First-principles data

Task: estimate the DFT-HSE06 result for the neutral Se self-interstitial (Se_i) in Y8PSe4S3 (R-3m) (32-site supercell).
Answer: D(E) averaged from about 0.4 eV below to about 0.4 eV above EF 0.299 states/eV per atom

Q: What does DFT-r2SCAN give for a neutral Ba vacancy (4-fold site) in Ba5TaN4F2 (Amm2) (36-atom cell)?
A: The D(E) averaged from about 0.4 eV below to about 0.4 eV above EF is 0.130 states/eV per atom.

Q: What does DFT-PBEsol give for Al substituting for B in LaRh3B (Pm-3m) (12.5% Al)?
A: The D(E) averaged from about 0.4 eV below to about 0.4 eV above EF is 0.597 states/eV per atom.

Task: estimate the DFT-r2SCAN result for Ti2Ir2Co2ZnIn (P-4m2).
Answer: D(E) averaged from about 0.4 eV below to about 0.4 eV above EF 0.403 states/eV per atom, near-EF spin polarization 31.63 % and maximum local spin moment 1.249 μ_B

Q: What does DFT-PBEsol give for the neutral Nb self-interstitial (Nb_i) in NbLaSi3 (P63/mmc) (30-site supercell)?
A: The D(E) averaged from about 0.4 eV below to about 0.4 eV above EF is 0.424 states/eV per atom.

Q: What does LAK give for Y6P5Bi (C2/m)?
A: The D(E) averaged from about 0.4 eV below to about 0.4 eV above EF is 0.095 states/eV per atom.

Q: What does DFT (LDA) give for SnCuAu2 (R3m)?
A: The D(E) averaged from about 0.4 eV below to about 0.4 eV above EF is 0.340 states/eV per atom.

Task: estimate the DFT-PBEsol result for a Ge substitutional on Ga (GeGa) in GaPt2Sc2 (Immm) (sublattice concentration 1/6).
Answer: D(E) averaged from about 0.4 eV below to about 0.4 eV above EF 0.663 states/eV per atom

Task: estimate the DFT-r2SCAN result for PdPtSi (Cm).
Answer: D(E) averaged from about 0.4 eV below to about 0.4 eV above EF 0.189 states/eV per atom

Q: What does optB86b-vdW give for Sn3AuPd4Ba2 (P-4m2)?
A: The D(E) averaged from about 0.4 eV below to about 0.4 eV above EF is 0.542 states/eV per atom.

Task: estimate the DFT-PBEsol result for neutral Au on the Al site (AuAl) in AlAu3Pd4 (I4/mmm) (32-site supercell).
Answer: D(E) averaged from about 0.4 eV below to about 0.4 eV above EF 0.578 states/eV per atom

Task: estimate the DFT-r2SCAN result for a neutral C-site vacancy (v_C) in V3C (Pmmn) (32-site supercell).
Answer: D(E) averaged from about 0.4 eV below to about 0.4 eV above EF 0.688 states/eV per atom